orthorhombic Ga4 La1 Pd1 (Cmcm); r2SCAN; La 5d contribution to N(E$_F$) in states per eV per La atom: 0.37; La 4f contribution to N(E$_F$) in states per eV per La atom: 0.10; Pd 4d contribution to N(E$_F$) in states per eV per Pd atom: 0.15; Ga 4s contribution to N(E$_F$) in states per eV per Ga atom: 0.049; Ga 4p contribution to N(E$_F$) in states per eV per Ga atom: 0.22
Sn4OSe3 (Pmn21); r2SCAN + SOC; VB spin splitting: 0.00 meV; spin-splitting energy ΔE (CB): 16 meV; spin-splitting strength α in the conduction band: 0.16 eV Å
monoclinic Mg1 Np2 Rb2 S6 (C2/m); r2SCAN+rVV10; magnitude of the Mg quadrupole coupling constant: 1.85 MHz; highest Mg NQR frequency: 0.530 MHz
monoclinic Mg$_2$B$_2$O$_5$ (magnesium pyroborate) (P2$_1$/c); r2SCAN shifted to the HSE06 gap; n$_b$(589 nm): 1.59; n(589 nm) at 32° from the a axis: 1.63; index of refraction at 589 nm for light polarized 47° from the c-axis: 1.66 [experimental value: refractive index = 1.639 (suanite, at 589 nm, biaxial crystal)]